First-principles data

At the PBEsol level, the complex formed by an interstitial H atom and a Se substitutional on S in 2H-molybdenum disulphide (P63/mmc) (2H, lattice fixed at experiment, q = 0, C1) shows a bond length H-S (at the defect) of 1.446 Å.
According to HSE06 at r²SCAN's lattice, an interstitial H atom in cubic zinc sulphide (defect charge +1, point group C3v) has a bond length H-S (at the defect, 64-site cell, one k-point) of 1.336 Å.